Q: What does PBEsol give for Fe7GaAl4 (P-3m1)?
A: The mean spin polarisation of a current that phonons alone scatter is 76 %, the largest spin polarisation along any direction of a current that phonons alone scatter is 83 %, the size of the mean spin polarisation of a current that phonons alone scatter is 76 % and the phonon-limited resistivity at 300 K along the best direction is 19.11 μΩ cm.